First-principles data

| Formula | Space group | Method | Remark | Result |
|---|---|---|---|---|
| ScB2N3 | Cmcm | PET-MAD-S 1.6 (machine-learned potential) | doubtful: it includes the strain energy of another functional's geometry | enthalpy of formation -1.03 eV/atom |
| AlB5P6 | Amm2 | rev-vdW-DF2 | - | maximum first-shell bond length around aluminum 2.178 Å |